With LAK on r2SCAN geometries, we obtain for an O atom (bonded to 1 In, 1 Ga and 2 Zn; to 1 In, 1 Ga and 1 Zn without the defect; 2.94 Å from the defect) at interstitial H (charge -1; as H on metal; nearest metals Ga at 1.6 Å, Ga at 2.2 Å, In at 2.2 Å, Ga at 2.8 Å and Zn at 3.0 Å) in a-InGaZnO₄ obtained at a quenching rate of 270 K ps⁻¹ (remark: such values missed their lab check; a learned potential made the glass; usually not the lowest form at this charge) a NQCC C_Q for ¹⁷O of 3.71 MHz.